First-principles data

crystal & space group & case & method & result & expt. \\
\hline
Cu2ZnSiO4 & C2/m & - & r2SCAN+rVV10 & calculated maximum bandgap in the neighbourhood of the Fermi energy 1.491 eV; calculated occupied-unoccupied gap 1.491 eV & - \\
SrMgS2O8 & R-3, no. 148 & - & HSE06 & calculated maximum bandgap in the neighbourhood of the Fermi energy 8.114 eV; calculated occupied-unoccupied gap 8.114 eV & - \\
TaN & I41md & neutral N vacancy, 36-atom cell & HSE06 & calculated maximum bandgap in the neighbourhood of the Fermi energy 0.213 eV; calculated occupied-unoccupied gap 0.213 eV; total spin moment per cell 1 μ_B; largest single-site spin moment (m_max) 0.125 μ_B & undoped TaN (ε, hexagonal, P-62m): band gap 0 eV (a metal, no gap) \\
Al6PAsSb4 & P1, no. 1 & Al-site B (site 6 of 6), on 1 of 24 sublattice sites & r2SCAN+rVV10 & calculated maximum bandgap in the neighbourhood of the Fermi energy 0.971 eV; calculated occupied-unoccupied gap 0.971 eV & - \\